First-principles data

According to PBEsol, Co15PdMn8Ga8 in F-43m has a unit-cell parameter a of 11.33 Å. According to HSE06, a neutral Ca-on-Au antisite in CaPtAuAl2 in P4/nmm (30-atom cell, from the pure elements) (remark: doubtful: it includes the strain energy of another functional's geometry) has an E_form of 1.68 eV. According to MACE-MPA-0 (machine-learned potential), TiGa3O6 in R3 has a formation energy of -2.22 eV/atom. At the r²SCAN+SOC level, a (010)-oriented HfIrAl2 surface in Cmcm (14.3 Å film) (remark: doubtful: it includes the strain energy of another functional's geometry) shows a surface energy of 1.99 J m⁻². At the PBEsol level, a neutral titanium vacancy (V_Ti) in TiCoGe2 in P4/nmm (32-atom cell) shows a mean density of states in a window of roughly ±0.4 eV centred on E_F of 0.610 states/eV per atom. According to r²SCAN+SOC, a neutral native zinc interstitial (Zn_i) in Y4Au3Zn in Pmm2 (32-atom cell, from the pure elements) (remark: doubtful: it includes the strain energy of another functional's geometry) has an E_form of 0.67 eV. According to r²SCAN, a neutral Ti vacancy (site 1 of 2) in ZrTi3Pd12 in P4/mmm (32-atom cell) has an average nearest-neighbor outward relaxation at the defect site of 0.000 Å and a largest atomic shift in the host crystal of 0.190 Å. At the WC level, a (001)-oriented SiSn surface in P4322 (8.9 Å film, hydrogen-capped) shows an ionization energy of 4.93 eV. At the PET-OMat-S (machine-learned potential) level, VIrCuGa in F-43m shows a lowest zone-center optical phonon frequency (negative if imaginary) of 106.8 cm^-1. According to SevenNet-l3i5 (machine-learned potential), a barium-for-strontium substitution (Ba_Sr) in SrCaGe in P31m (1 in 9) has a substitutional energy of 0.09 eV. At the r²SCAN level, ZnPbS2 in P4/mmm shows a theoretical E_g of 0.00 eV. At the HSE06 level, TaMo5 in C2/m shows a theoretical E_g of 0.00 eV. At the r²SCAN level, Sc3GaAl2P6 in C222 shows a formation energy of -0.84 eV/atom. At the HSE06 level, a tantalum-for-hafnium substitution (Ta_Hf) in HfPt3Pd4 in C2/m (1 in 4) shows a mean density of states in a window of roughly ±0.4 eV centred on E_F of 0.485 states/eV per atom. At the BLYP+D3(BJ) level, a (010)-oriented Cs2NH5 surface in Cm (8.8 Å film) shows an ionization energy of 2.68 eV. According to HSE06+D3(BJ), P substituting for Te in PtTe in R-3m (1 in 26) has a substitutional energy of 0.58 eV. At the r²SCAN level, a (10-10)-oriented MgAl2B6 surface in P6/mmm (13.6 Å film) shows a nearest-neighbor distance averaged over all atoms of 1.934 Å, a z_max − z_min of the slab's atomic positions of 12.31 Å and a shortest interatomic contact of 1.667 Å. According to HSE06, a neutral interstitial xenon atom (Xe_i) in tristrontium dibismuthide in R-3c (30-atom cell) has a theoretical maximum gap around the Fermi energy of 0.735 eV and a theoretical energy separation between the highest filled and lowest empty states of 0.735 eV. According to OFR2, Be2GeSiP4 in I-4 has a theoretical maximum gap around the Fermi energy of 0.982 eV and a theoretical energy separation between the highest filled and lowest empty states of 0.982 eV. According to r²SCAN, Cu4Hg2SnGeS8 in Amm2 has a mean atomic volume of 20.6 Å^3/atom. At the r²SCAN level, a neutral manganese vacancy (V_Mn) in Sc2MnNi2 in C2/m (30-atom cell) shows a mean density of states in a window of roughly ±0.4 eV centred on E_F of 0.759 states/eV per atom, a spin polarization ratio near the Fermi energy of -3.85 %, a total magnetic moment per cell of 3.632 μB and a highest spin moment of any atom of 3.826 μB. According to LDA, a freestanding sheet of arsenic dioxide has an electron affinity χ of 5.08 eV. According to HSEsol, a freestanding sheet of HfVS2Se2 in Cm (1 layer) (remark: doubtful) has a work function Φ of 6.22 eV. At the HSE06 level, a (010)-oriented Ca2NiCuSn4 surface in Amm2 (6.5 Å film) shows a mean density of states in a window of roughly ±0.2 eV centred on E_F of 0.414 states/eV per atom. At the PBEsol level, a (101)-oriented BaNiAuP surface in P4/nmm (7.3 Å film) (remark: doubtful) shows a mean density of states in a window of roughly ±0.2 eV centred on E_F of 0.687 states/eV per atom. At the PBEsol level, Ni2Cu3Ag3Al2 in Pm shows a mean atomic volume of 13.5 Å^3/atom. According to PBEsol, Nb2MoGe2 in P4/mbm has a formation energy of -0.36 eV/atom. At the PBEsol level, Co5Ga4Ge in P4/mmm shows a lowest zone-center optical phonon frequency (negative if imaginary) of 63.92 cm^-1. At the r²SCAN level, an arsenic-for-phosphorus substitution (As_P) in AgCuPS4 in I-4 (1 in 5) shows a mean density of states in a window of roughly ±0.4 eV centred on E_F of 0.576 states/eV per atom. According to r²SCAN+rVV10, a neutral scandium vacancy (V_Sc) in MgSc2Pd3 in P4/mmm (24-atom cell) has a mean density of states in a window of roughly ±0.4 eV centred on E_F of 0.524 states/eV per atom. According to rev-vdW-DF2, AgAs2 in P21/c has a theoretical E_g of 0.27 eV. According to LDA, the (001) surface of Ta5NbW6 in Immm (20.4 Å film) (remark: doubtful: it includes the strain energy of another functional's geometry) has a surface energy of 3.50 J m⁻².